With r2SCAN+rVV10, we obtain for Ba28In24OSe19 (Cm) a magnetization M of 0.0 μB/atom.
Calculations on Co3Al4 (R-3m, No. 166) with r2SCAN (remark: the magnetic order is undecided) yield a magnetization M of 0.2 μB/atom.
Calculations on Y11MnGa20O48 (C2, No. 5) with r2SCANh (remark: the magnetic order is undecided) yield a magnetization M of 0.1 μB/atom.
Calculations on Al2SnS4 (Cccm, No. 66) with r2SCAN+rVV10 yield a magnetization M of 0.0 μB/atom.
With r2SCAN, we obtain for YAlBr6 (C2/c, No. 15) a magnetization M of 0.0 μB/atom.
Calculations on ordered CaMg0.5Cd0.5S2 (P2/m, No. 10) with r2SCAN+rVV10 yield a magnetization M of 0.0 μB/atom.
Calculations on C32H34BO4N (P1, No. 1) with r2SCAN+D4 yield a magnetization M of 0.0 μB/atom.
Calculations on Bi8GeV7O32 (P1, No. 1) with r2SCAN yield a magnetization M of 0.0 μB/atom.
With r2SCAN+rVV10, we obtain for Ba7W5O21 (P-3m1) a magnetization M of 0.0 μB/atom.
With r2SCAN, we obtain for L12 Pd3Au (Pm-3m) (remark: the magnetic order is undecided) a magnetization M of 0.2 μB/atom.
Calculations on Ac3Pd4H12 (Im-3m) with r2SCAN yield a magnetization M of 0.0 μB/atom.
With r2SCAN, we obtain for CsLa5Al2N2 (P4/mmm, No. 123) (remark: the magnetic order is undecided) a magnetization M of 0.0 μB/atom.